According to r²SCAN, bismuth niobium oxide (BiNbO4) (Cmc21, no. 36) (+1% uniaxial strain along [100]) has a theoretical energy gap of 2.69 eV. Experiment gives unstrained BiNbO4 (phase not stated) a band gap of 3.5 eV.
According to LAK, CdAsP (C2) has a theoretical energy gap of 1.19 eV.
According to r²SCAN, tantalum niobium chromium nitride (Ta2Nb2CrN5) (P-6m2, no. 187) has a calculated density of 10.70 g/cm3, a mean NN distance of 2.186 Å, a lattice parameter a of 2.922 Å, a cell length c of 14.06 Å and an avg. NN distance at the Cr site (6 neighbors) of 2.121 Å.
At the GGA-PBEsol level, LaCuSn2 (Cmcm) shows an enthalpy of formation of -0.59 eV per atom.
According to DFT-LDA, In2Al6P5As3 (P3m1, no. 156) (remark: doubtful: it includes the strain energy of another functional's geometry) has an enthalpy of formation of -0.45 eV per atom.
At the HSE level, Ca3Fe2O4Cl2 (I4/mmm, no. 139) shows a magnetic moment of 0.73 μB per atom.
According to r²SCAN, MgHgSn2As4 (I-4) has a mean atomic volume of 28.0 Å³/atom.
At the rev-vdW-DF2 level, Ge2SnSe2Te2 (C2/m, no. 12) shows a mean atomic volume of 27.2 Å³/atom.